ordered Mg0.75Cd0.25Po (P-43m, no. 215), temperature: 300 | Boltzmann equation in r2SCAN+rVV10 | mean lattice thermal conductivity at 300 K by the Boltzmann equation in r2SCAN: 3.43 W/(m K) | lattice thermal conductivity in its worst direction at 300 K by the Boltzmann equation in r2SCAN: 3.43 W/(m K) | ratio of the best direction's lattice thermal conductivity to the worst's at 300 K by the Boltzmann equation in r2SCAN: 1.00 | mean width of the phonons, as a share of their frequency, in r2SCAN with dispersion forces at 300 K: 1.9 % | share of the lattice thermal conductivity that is tunnelling between modes at 300 K by the Boltzmann equation in r2SCAN: 2.41 %
beta1-NiZn | r2SCAN, from the Fermi surface | mean plasma frequency: 6.48 eV
RuIr3GaGe3 (R3, no. 146) | r2SCAN+rVV10 | density: 13.74 g/cm³ | energy above competing phases: 117 meV/atom | cohesive energy: 5.83 eV/atom | states at Fermi level: 0.50 per eV per atom
Ti2MoC3 (Immm, no. 71) | r2SCAN, harmonic | lowest optical phonon at Γ (negative if imaginary) by r2SCAN: 175 cm⁻¹ | highest phonon at Γ without the LO shift by r2SCAN: 670 cm⁻¹ | lowest phonon among the waves that double the cell (negative if imaginary) by r2SCAN: -87 cm⁻¹ | most imaginary phonon (negative, or 0 if there is none) by r2SCAN: -94 cm⁻¹ | top of the phonon spectrum by r2SCAN: 721 cm⁻¹